Task: estimate the G0W0 from r²SCAN result for Cd2AuAlS4 (I-42m).
Answer: G_0W_0 lifetime τ_e at E − E_CBM = 15 eV 0.68 fs